DFT results

NbTiBr<sub>6</sub> (Fm-3m) (at 1 GPa) was studied in rVV10, where its net magnetization equals 0.03 μB per atom.